DFT-r2SCAN gives HfFe4Rh [#216] an intensity reflection coefficient at 450 nm of 53 %, an intensity reflection coefficient at 550 nm of 61 %, an intensity reflection coefficient at 633 nm of 65 % and an intensity reflection coefficient at 650 nm of 65 %.

r²SCAN+U gives AgMnO3 [#204] an intensity reflection coefficient at 450 nm of 32 %, an intensity reflection coefficient at 550 nm of 29 %, an intensity reflection coefficient at 633 nm of 26 % and an intensity reflection coefficient at 650 nm of 26 %.

DFT-r2SCAN predicts that Y4Pd3Al16 [#123] has an intensity reflection coefficient at 450 nm of 58 %, an intensity reflection coefficient at 550 nm of 58 %, an intensity reflection coefficient at 633 nm of 57 % and an intensity reflection coefficient at 650 nm of 57 %.

DFT-r2SCAN gives La5NiGe3 [#193] an intensity reflection coefficient at 450 nm of 50 %, an intensity reflection coefficient at 550 nm of 50 %, an intensity reflection coefficient at 633 nm of 49 % and an intensity reflection coefficient at 650 nm of 49 %.

DFT-r2SCAN predicts that LiPrGe2 [#62] has an intensity reflection coefficient at 450 nm of 46 %, an intensity reflection coefficient at 550 nm of 45 %, an intensity reflection coefficient at 633 nm of 45 % and an intensity reflection coefficient at 650 nm of 45 %.

DFT-r2SCAN gives α-ThSi2-type LaSi2 [#141] an intensity reflection coefficient at 450 nm of 45 %, an intensity reflection coefficient at 550 nm of 52 %, an intensity reflection coefficient at 633 nm of 55 % and an intensity reflection coefficient at 650 nm of 56 %.

DFT-r2SCAN gives NiRh5Zn6 [Immm] an intensity reflection coefficient at 450 nm of 52 %, an intensity reflection coefficient at 550 nm of 54 %, an intensity reflection coefficient at 633 nm of 51 % and an intensity reflection coefficient at 650 nm of 51 %.

DFT-r2SCAN predicts that YAu9Zn3 [#12] has an intensity reflection coefficient at 450 nm of 57 %, an intensity reflection coefficient at 550 nm of 68 %, an intensity reflection coefficient at 633 nm of 75 % and an intensity reflection coefficient at 650 nm of 75 %.

DFT-r2SCAN gives IrB [Cmcm] an intensity reflection coefficient at 450 nm of 48 %, an intensity reflection coefficient at 550 nm of 48 %, an intensity reflection coefficient at 633 nm of 47 % and an intensity reflection coefficient at 650 nm of 47 %.

DFT-r2SCAN predicts that ScPd2Cu [#123] has an intensity reflection coefficient at 450 nm of 65 %, an intensity reflection coefficient at 550 nm of 60 %, an intensity reflection coefficient at 633 nm of 58 % and an intensity reflection coefficient at 650 nm of 57 %.

DFT-r2SCAN gives SrPdAu2Ge [#44] an intensity reflection coefficient at 450 nm of 47 %, an intensity reflection coefficient at 550 nm of 57 %, an intensity reflection coefficient at 633 nm of 55 % and an intensity reflection coefficient at 650 nm of 54 %.

DFT-r2SCAN gives ordered NbW0.8Mo0.2 [#123] an intensity reflection coefficient at 450 nm of 54 %, an intensity reflection coefficient at 550 nm of 53 %, an intensity reflection coefficient at 633 nm of 58 % and an intensity reflection coefficient at 650 nm of 60 %.